Calculated properties

Ca₂Ga₃Zn intermetallic (space group Cm) by r²SCAN -> average volume per atom 20.8 Å³ per atom
strontium magnesium germanide SrMg₄Ge₃ (space group P4/mmm) by PET-OMAD-S (machine-learned potential) -> elastic constant C44 32.05 GPa, Poisson's ratio ν_H in the Hill approximation 0.224, longitudinal sound velocity v_l (polycrystalline) 4.893 km/s, polycrystalline transverse sound velocity 2.918 km/s, elastic-constant Debye temperature T_D 341.5 K